Calculated properties

## Nb2VSn (Ama2)
PET-MAD-S 1.6 (machine-learned potential) results
G_VRH: 50.07 GPa
modulus of elasticity (Hill average): 134.3 GPa
highest phonon frequency at q = 0 for the cell used in the calculation: 236.3 cm-1
ΔH_mix relative to V3Sn (Pm-3n) and Nb3Sn (Pm-3n): 34.14 meV/atom
Poisson's ratio ν_H in the Hill approximation: 0.342
polycrystalline longitudinal elastic wave velocity v_l: 4.967 km/s

## Sn4S5Se3 (Pm)
PET-OMAD-S+D3(BJ) (machine-learned potential) results
G_VRH: 23.07 GPa
modulus of elasticity (Hill average): 58.40 GPa
Poisson's ratio ν_H in the Hill approximation: 0.266

## trigonal WAlN2 (P3m1)
SevenNet-0 (machine-learned potential) results
G_VRH: 41.95 GPa
modulus of elasticity (Hill average): 116.8 GPa
elastic stiffness constant C11: 220.9 GPa
elastic stiffness constant C12: 134.2 GPa
elastic stiffness constant C13: 136.9 GPa
elastic stiffness constant C33: 438.8 GPa

## orthorhombic Ti2NbMoSi8 (C222)
PET-OMat-S (machine-learned potential) results
G_VRH: 120.4 GPa
modulus of elasticity (Hill average): 290.6 GPa
highest phonon frequency at q = 0 for the cell used in the calculation: 429.8 cm-1
ΔH_mix relative to TiMoSi4 (F222) and TiNbSi4 (F222): -2.425 meV/atom

## monoclinic ordered Ta0.5Nb0.5P (Cm)
SevenNet-l3i5 (machine-learned potential) results
G_VRH: 97.78 GPa
modulus of elasticity (Hill average): 252.7 GPa
Poisson's ratio ν_H in the Hill approximation: 0.292
polycrystalline longitudinal elastic wave velocity v_l: 6.189 km/s
transverse sound velocity v_t of the polycrystalline aggregate: 3.354 km/s
θ_D^el: 441.9 K

## TiMoCo2Si2 (Pmc21)
PET-OMat-S (machine-learned potential) results
G_VRH: 114.7 GPa
modulus of elasticity (Hill average): 290.6 GPa
Poisson's ratio ν_H in the Hill approximation: 0.267
polycrystalline longitudinal elastic wave velocity v_l: 7.234 km/s
transverse sound velocity v_t of the polycrystalline aggregate: 4.079 km/s
θ_D^el: 578.1 K

## LaYTa2O8 (C2)
MACE-MPA-0 (machine-learned potential) results
G_VRH: 61.22 GPa
modulus of elasticity (Hill average): 160.0 GPa
highest phonon frequency at q = 0 for the cell used in the calculation: 773.9 cm-1

## rhombohedral CdGeCl6 (R3)
PBE+D3(BJ) results
G_VRH: 7.29 GPa
modulus of elasticity (Hill average): 18.86 GPa
elastic stiffness constant C11: 38.90 GPa
elastic stiffness constant C12: 20.15 GPa
elastic stiffness constant C13: 4.03 GPa